Simulation summary

When Co2Ca2Ge2C (space group C2/m, #12) is calculated with DFT-r2SCAN, the n(Co 3d) per atom summed over filled states is 7.9, the occupied Co 3d band center relative to the Fermi level is -2.37 eV, the n(Ge 4s) per atom summed over filled states is 1.6, the occupied Ge 4s band center relative to the Fermi level is -8.88 eV, the n(Ge 4p) per atom summed over filled states is 3.4 and the occupied Ge 4p band center relative to the Fermi level is -2.90 eV.

When Al2Ni3Y (space group P6/mmm, #191) is calculated with DFT-r2SCAN, the n(Y 4d) per atom summed over filled states is 2.1, the occupied Y 4d band center relative to the Fermi level is -2.83 eV, the n(Ni 3d) per atom summed over filled states is 8.9, the occupied Ni 3d band center relative to the Fermi level is -2.22 eV, the n(Al 3p) per atom summed over filled states is 2.4 and the occupied Al 3p band center relative to the Fermi level is -3.54 eV.

We ran DFT-r2SCAN on Cu3Ti4Sc2N3 (space group C2/c, #15) and found that its n(Sc 3d) per atom summed over filled states is 1.7, its occupied Sc 3d band center relative to the Fermi level is -2.27 eV, its n(Ti 3d) per atom summed over filled states is 2.7, its occupied Ti 3d band center relative to the Fermi level is -2.46 eV, its n(Cu 3d) per atom summed over filled states is 9.7 and its occupied Cu 3d band center relative to the Fermi level is -3.16 eV.

When Na2LuMoO8P (space group Ibca, #73) is calculated with DFT-r2SCAN, the n(P 3p) per atom summed over filled states is 1.0, the centre of gravity of the occupied P 3p states with respect to the top of the valence band is -4.76 eV, the n(O 2p) per atom summed over filled states is 4.9 and the centre of gravity of the occupied O 2p states with respect to the top of the valence band is -1.95 eV.

We ran r²SCAN+U on Sr2VMoO6 (space group Cmme) and found that its n(V 3d) per atom summed over filled states is 3.0, its centre of gravity of the occupied V 3d states with respect to the top of the valence band is -3.98 eV, its n(Mo 4d) per atom summed over filled states is 3.8, its centre of gravity of the occupied Mo 4d states with respect to the top of the valence band is -4.71 eV, its n(O 2p) per atom summed over filled states is 5.1 and its centre of gravity of the occupied O 2p states with respect to the top of the valence band is -4.28 eV.

We ran DFT-r2SCAN on Rh9MnTi2 (space group P4/mmm, #123) and found that its n(Ti 3d) per atom summed over filled states is 2.7, its occupied Ti 3d band center relative to the Fermi level is -2.46 eV, its n(Mn 3d) per atom summed over filled states is 5.5, its occupied Mn 3d band center relative to the Fermi level is -2.84 eV, its n(Rh 4d) per atom summed over filled states is 8.2 and its occupied Rh 4d band center relative to the Fermi level is -2.85 eV.

We ran r²SCAN+rVV10 on TiCr2K2Te6 (space group C2/m, #12) and found that its n(K 3p) per atom summed over filled states is 6.0, its occupied K 3p band center relative to the Fermi level is -15.12 eV, its n(Cr 3d) per atom summed over filled states is 4.8, its occupied Cr 3d band center relative to the Fermi level is -2.58 eV, its n(Ti 3d) per atom summed over filled states is 2.7 and its occupied Ti 3d band center relative to the Fermi level is -2.81 eV.

When Tm2Te4O11 (space group C2/c, #15) is calculated with DFT-r2SCAN, the n(O 2p) per atom summed over filled states is 5.0 and the centre of gravity of the occupied O 2p states with respect to the top of the valence band is -2.70 eV.

We ran DFT-r2SCAN on Fe4Pt5Ga (space group P4/mmm) and found that its n(Fe 3d) per atom summed over filled states is 6.5, its occupied Fe 3d band center relative to the Fermi level is -3.35 eV, its n(Pt 5d) per atom summed over filled states is 9.0, its occupied Pt 5d band center relative to the Fermi level is -3.93 eV, its n(Ga 4s) per atom summed over filled states is 1.0 and its occupied Ga 4s band center relative to the Fermi level is -8.34 eV.

When Sn2BaTl2Se4 (space group C2/m, #12) is calculated with r²SCAN+rVV10, the n(Tl 6s) per atom summed over filled states is 1.9, the centre of gravity of the occupied Tl 6s states with respect to the top of the valence band is -5.58 eV, the n(Tl 6p) per atom summed over filled states is 1.0, the n(Ba 5p) per atom summed over filled states is 6.0, the centre of gravity of the occupied Ba 5p states with respect to the top of the valence band is -13.52 eV and the n(Sn 5s) per atom summed over filled states is 1.6.

We ran DFT-r2SCAN on Ba4GeN4 (space group P-1, #2) and found that its n(N 2p) per atom summed over filled states is 4.6 and its centre of gravity of the occupied N 2p states with respect to the top of the valence band is -1.25 eV.

When AlIrRuMn (space group F-43m, #216) is calculated with DFT-r2SCAN, the n(Al 3p) per atom summed over filled states is 2.3 and the occupied Al 3p band center relative to the Fermi level is -4.04 eV.

When Rh4YB (space group P6/mmm, #191) is calculated with DFT-r2SCAN, the n(Y 4d) per atom summed over filled states is 1.8, the occupied Y 4d band center relative to the Fermi level is -2.62 eV, the n(Rh 4d) per atom summed over filled states is 8.2, the occupied Rh 4d band center relative to the Fermi level is -2.73 eV, the n(B 2p) per atom summed over filled states is 2.3 and the occupied B 2p band center relative to the Fermi level is -4.61 eV.

When PdPtCu4 (space group F-43m) is calculated with DFT-r2SCAN, the n(Pd 4d) per atom summed over filled states is 9.4, the occupied Pd 4d band center relative to the Fermi level is -2.66 eV, the n(Pt 5d) per atom summed over filled states is 9.2, the occupied Pt 5d band center relative to the Fermi level is -2.87 eV, the n(Cu 3d) per atom summed over filled states is 9.8 and the occupied Cu 3d band center relative to the Fermi level is -2.91 eV.

We ran DFT-r2SCAN on PdNi3Ti2ZrAs4 (space group Pm, #6) and found that its n(Pd 4d) per atom summed over filled states is 9.2, its occupied Pd 4d band center relative to the Fermi level is -3.89 eV, its n(As 4s) per atom summed over filled states is 1.6, its occupied As 4s band center relative to the Fermi level is -12.24 eV, its n(As 4p) per atom summed over filled states is 3.8 and its occupied As 4p band center relative to the Fermi level is -4.41 eV.

When GaMg3La4 (space group P4/mmm, #123) is calculated with DFT-r2SCAN, the n(Ga 4p) per atom summed over filled states is 2.0 and the occupied Ga 4p band center relative to the Fermi level is -1.50 eV.

When shimazakiite-4O (Ca2B2O5) is calculated with DFT-r2SCAN, the n(B 2p) per atom summed over filled states is 1.1, the centre of gravity of the occupied B 2p states with respect to the top of the valence band is -4.17 eV, the n(O 2p) per atom summed over filled states is 5.1 and the centre of gravity of the occupied O 2p states with respect to the top of the valence band is -2.41 eV.

We ran r²SCAN+rVV10 on Pt2CoSe6 (space group C2/m, #12) and found that its n(Co 3d) per atom summed over filled states is 7.7, its occupied Co 3d band center relative to the Fermi level is -1.48 eV, its n(Pt 5d) per atom summed over filled states is 8.4, its occupied Pt 5d band center relative to the Fermi level is -3.98 eV, its n(Se 4p) per atom summed over filled states is 4.3 and its occupied Se 4p band center relative to the Fermi level is -3.30 eV.

We ran r²SCAN+U on YCrO4 (space group I4122) and found that its n(Y 4d) per atom summed over filled states is 1.1, its centre of gravity of the occupied Y 4d states with respect to the top of the valence band is -4.61 eV, its n(Cr 3d) per atom summed over filled states is 3.9, its centre of gravity of the occupied Cr 3d states with respect to the top of the valence band is -4.97 eV, its n(O 2p) per atom summed over filled states is 4.8 and its centre of gravity of the occupied O 2p states with respect to the top of the valence band is -4.06 eV.

We ran DFT-r2SCAN on delafossite CuLaO2 and found that its n(O 2p) per atom summed over filled states is 4.9 and its centre of gravity of the occupied O 2p states with respect to the top of the valence band is -3.08 eV.

When Au5Si (space group Cm, #8) is calculated with DFT-r2SCAN, the n(Au 5d) per atom summed over filled states is 9.7, the occupied Au 5d band center relative to the Fermi level is -4.66 eV, the n(Si 3p) per atom summed over filled states is 3.0 and the occupied Si 3p band center relative to the Fermi level is -4.94 eV.

We ran r²SCAN+U on PbFeGe3O7(OH)2·H2O (space group P21/m) and found that its n(Ge 4s) per atom summed over filled states is 0.6, its centre of gravity of the occupied Ge 4s states with respect to the top of the valence band is -9.18 eV, its n(Ge 4p) per atom summed over filled states is 1.0, its centre of gravity of the occupied Ge 4p states with respect to the top of the valence band is -6.11 eV, its n(O 2p) per atom summed over filled states is 5.0 and its centre of gravity of the occupied O 2p states with respect to the top of the valence band is -4.46 eV.

We ran DFT-r2SCAN on Al5Cr (space group R-3c, #167) and found that its n(Cr 3d) per atom summed over filled states is 5.4, its occupied Cr 3d band center relative to the Fermi level is -1.76 eV, its n(Al 3p) per atom summed over filled states is 2.1 and its occupied Al 3p band center relative to the Fermi level is -4.47 eV.

We ran DFT-r2SCAN on La5Ru2Ag2 (space group Cmce) and found that its n(La 5d) per atom summed over filled states is 2.2, its occupied La 5d band center relative to the Fermi level is -1.87 eV, its n(La 4f) per atom summed over filled states is 0.2, its occupied La 4f band center relative to the Fermi level is -1.59 eV, its n(Ru 4d) per atom summed over filled states is 7.4 and its occupied Ru 4d band center relative to the Fermi level is -1.94 eV.

We ran r²SCAN+rVV10 on Ba2K2O3 (space group C2/m, #12) and found that its n(K 3p) per atom summed over filled states is 6.0, its centre of gravity of the occupied K 3p states with respect to the top of the valence band is -13.29 eV, its n(Ba 5p) per atom summed over filled states is 5.9, its centre of gravity of the occupied Ba 5p states with respect to the top of the valence band is -11.04 eV, its n(O 2p) per atom summed over filled states is 5.4 and its centre of gravity of the occupied O 2p states with respect to the top of the valence band is -0.83 eV.

We ran DFT-r2SCAN on Sn3Pt3CeLa2 (space group Amm2, #38) and found that its n(Sn 5p) per atom summed over filled states is 2.7 and its occupied Sn 5p band center relative to the Fermi level is -3.13 eV.

We ran DFT-r2SCAN on Cs3AcP2O8 (space group P2_1/m, #11) and found that its n(P 3p) per atom summed over filled states is 1.1, its centre of gravity of the occupied P 3p states with respect to the top of the valence band is -4.51 eV, its n(O 2p) per atom summed over filled states is 5.0 and its centre of gravity of the occupied O 2p states with respect to the top of the valence band is -2.22 eV.

When Ti4Lu2O11 (space group C2/c, #15) is calculated with DFT-r2SCAN, the n(Lu 5d) per atom summed over filled states is 1.1, the centre of gravity of the occupied Lu 5d states with respect to the top of the valence band is -2.62 eV, the n(Lu 4f) per atom summed over filled states is 14, the centre of gravity of the occupied Lu 4f states with respect to the top of the valence band is -1.49 eV, the n(Ti 3d) per atom summed over filled states is 2.0 and the centre of gravity of the occupied Ti 3d states with respect to the top of the valence band is -2.84 eV.

When Ir7Ba2O18 (space group P-1, #2) is calculated with DFT-r2SCAN, the n(Ba 5p) per atom summed over filled states is 5.9, the occupied Ba 5p band center relative to the Fermi level is -11.68 eV, the n(Ir 5d) per atom summed over filled states is 6.6, the occupied Ir 5d band center relative to the Fermi level is -4.02 eV, the n(O 2p) per atom summed over filled states is 4.9 and the occupied O 2p band center relative to the Fermi level is -4.69 eV.

We ran r²SCAN+rVV10 on SrGa2Bi2 (space group P2/m) and found that its n(Ga 4s) per atom summed over filled states is 1.2, its occupied Ga 4s band center relative to the Fermi level is -6.54 eV, its n(Ga 4p) per atom summed over filled states is 1.9, its n(Bi 6s) per atom summed over filled states is 1.6, its occupied Bi 6s band center relative to the Fermi level is -11.20 eV and its n(Bi 6p) per atom summed over filled states is 3.8.

When IrV2Ti2 (space group I4/mmm, #139) is calculated with DFT-r2SCAN, the n(Ti 3d) per atom summed over filled states is 2.9, the occupied Ti 3d band center relative to the Fermi level is -2.03 eV, the n(V 3d) per atom summed over filled states is 4.0, the occupied V 3d band center relative to the Fermi level is -1.44 eV, the n(Ir 5d) per atom summed over filled states is 8.0 and the occupied Ir 5d band center relative to the Fermi level is -3.71 eV.

When FeGe2O4 (space group P4_122, #91) is calculated with r²SCAN+U, the n(O 2p) per atom summed over filled states is 5.0 and the centre of gravity of the occupied O 2p states with respect to the top of the valence band is -4.46 eV.